* In solute at the hcp Ru Σ7 (0001) twist grain boundary, substituting for Ru 3.2 Å from the boundary plane, one solute atom per 1.33 nm²: r2SCAN meta-GGA (remark: this method missed its lab check) dopant or impurity segregation energy, bulk Ru substitutional site as zero (negative if trapped) 0.14 eV